r2SCAN+rVV10 gives the (201) surface of As2Se3 in P21/m (ending in half a plane of As16Se18 over 3 Se) an azimuthally averaged tensile surface stress of 0.3 N/m.
r²SCAN predicts that the SmRh2B2C(101) surface in I4/mmm (top layer half a plane of Sm, then Rh) has an azimuthally averaged tensile surface stress of 1.6 N/m.
r²SCAN gives the B2 YZn(111) surface in Pm-3m (top layer half a plane of Zn, then Y) an azimuthally averaged tensile surface stress of 1.4 N/m.
r²SCAN gives the BaNiGe(001) surface in Pnma (top layer Ba, then Ge) an azimuthally averaged tensile surface stress of 0.6 N/m.
r²SCAN gives the (10-10) surface of TaCrSi in P-62m (ending in Ta over Si) an azimuthally averaged tensile surface stress of 3.3 N/m.
r²SCAN predicts that the (01-12) surface of GdTi6Sn4 in R-3m (ending in Sn over 2 Ti) has an azimuthally averaged tensile surface stress of 1.2 N/m.
r²SCAN gives the beta′-CuZn(111) surface (top layer half a plane of Cu, then Zn) an azimuthally averaged tensile surface stress of 1.9 N/m.
r²SCAN gives the (010) surface of Rb2Pb4O7 in P-1 (ending in Rb2PbO2 over O) an azimuthally averaged tensile surface stress of -0.1 N/m.